Computed values

crystal & space group & theory & shortest distance from P to its first shell of neighbours [Å] & longest distance from P to its first shell of neighbours [Å] \\
\hline
BaO8P2Se & C2/m, no. 12 & HSE06 & 1.505 & 1.556 \\
Ga2AlP3 & Cm & r²SCAN & 2.358 & 2.376 \\
C10H10F6ClN2P & C2/m & HSE06+D3 & 1.614 & 1.615 \\
Ga5P3As2 & C2 & r²SCAN & 2.362 & 2.371 \\